{"compound": "Mg in place of Hf at the 180° domain wall on (100) in polar orthorhombic (Pca21) Hf0.5Zr0.5O2", "system": "with the tetragonal pattern reversed and the polar layers in register, cations ordered in planes that alternate along c, charge -2, defect at (0, 0, 0) of the non-polar parent's cell, one defect per 51 Å² of wall, wall moving with oxygen crossing the cation plane", "method": "LDA on r²SCAN+rVV10 geometries", "remark": "not checked against measurements; the wall slides freely from some places; uncorrected for its images' field, which can attract the wall", "overall migration barrier of the domain wall past the defect in the easier direction [eV]": 0.436, "overall migration barrier of the domain wall past the defect in the harder direction [eV]": 0.526}